Calculated properties

r2SCAN+rVV10 run on H monomer on Nb(100) finished: nearest-neighbour distance to Nb at the saddle point for the most facile hop = 1.99 Å, adatom height at the transition state of the easiest hop, relative to the clean surface's outermost atom = 1.34 Å, atoms-in-molecules (AIM) charge at the saddle point of the minimum-barrier hop = -0.59 e, abs(m_s) of the adatom from Hirshfeld partitioning, saddle point of the lowest-barrier hop = 0.00 Bohr magnetons